Calculated properties

At the r²SCAN level, SrPd4O8 (R-3m, no. 166) shows a Vzz at the Sr nucleus of -13.7 ×10²¹ V/m², a Sr quadrupolar asymmetry parameter ηQ of 0.01, an absolute value of the nuclear quadrupole coupling constant of strontium of 101 MHz and a maximum strontium nuclear quadrupole resonance (NQR) frequency of 16.8 MHz.